| compound | symmetry | case | theory | remark | formation energy at the VBM for charge state +4 [eV] | formation energy at the VBM for charge state +2 [eV] | formation energy at the VBM for charge state +1 [eV] |
|---|---|---|---|---|---|---|---|
| Sr2ZnMoO6 | I4/m | Mo on Zn's site, in the growth that favours it most | r²SCAN with HSE06 band edges | further charges may be stable | -12.74 | -6.05 | -2.85 |